DFT results

Within r2SCAN, monoclinic Ni₂Co₃RuSi₄ (#10) (remark: doubtful: the cell and its end members may not have kept one structure) is found to have an energy of mixing ΔE_mix (reference states: NiCo₂Si₂ and NiRu₂Si₂, both in space group Pmma) of 4.534 meV per atom.
monoclinic Ni₂CoRu₃Si₄ (#10) was studied in PBEsol (remark: doubtful: the cell and its end members may not have kept one structure), where its energy of mixing ΔE_mix (reference states: NiCo₂Si₂ and NiRu₂Si₂, both in space group Pmma) equals -20.28 meV per atom.